Computed values

ThSiO4 [I41/a]
functional: r²SCAN
shear modulus: 72 GPa
Young's modulus: 192 GPa

SrCu2O4 [P4/mnc]
functional: HSE
theoretical band gap: 2.97 eV

Al2Cr3O12 (aluminium chromate) [R-3, #148]
functional: r²SCAN
density: 2.82 g/cm³
energy above competing phases: -46 meV/atom
cohesive energy: 5.25 eV/atom

BaSc2OTe2 [P4/mmm, #123]
functional: r²SCAN
bulk modulus: 59 GPa

Cs2NiTe2S [P1]
functional: r²SCAN+rVV10
shear modulus: 9 GPa
Young's modulus: 25 GPa

RaHfS3 [I4/mcm]
functional: DD-r²SCANH with spin-orbit coupling
theoretical band gap: 1.97 eV

Ag8WSb7Te16 [R-3m]
functional: r²SCAN
formation energy: -0.05 eV per atom

Zr2TiN4 [Fd-3m, #227]
functional: r²SCAN
shear modulus: 108 GPa
Young's modulus: 279 GPa

Fe2BeB2 [P4/mbm, #127]
functional: r²SCAN
bulk modulus: 239 GPa

Cu2Te3 [C2/m, #12], (112) surface
functional: r²SCAN+rVV10
surface energy: 0.39 J/m²

RuIr [P-6m2]
functional: r²SCAN
formation energy: -0.03 eV per atom

Ba3ZnTa2O9 [P-3m1]
functional: HSEsol
theoretical least direct gap: 5.16 eV
density: 8.15 g/cm³
energy above competing phases: -48 meV/atom
experiment: density 7.944 g/cm³ (hexagonal perovskite, ceramic, X-ray density)

BiMn3(IO3)(SeO3)7 [P1, #1]
functional: r²SCAN
density: 4.28 g/cm³
energy above competing phases: 51 meV/atom
cohesive energy: 3.80 eV/atom

Rb2In2Te3Se [Fmm2, #42], (100) surface
functional: r²SCAN+rVV10
ionization energy: 3.72 eV

Zr2Co2Ga3Al7 [Pma2, #28]
functional: r²SCAN
bulk modulus: 122 GPa

MgZnAl2As2Te2 [P-421m, #113], (100) surface
functional: r²SCAN
surface energy: 0.61 J/m²